DFT results

Sc₃Pt₂(101̄0) (P3̄m1), 11.8 Å slab / SCAN+rVV10 (remark: doubtful: it includes the strain energy of another functional's geometry) / surface energy per unit area 2.05 J/m²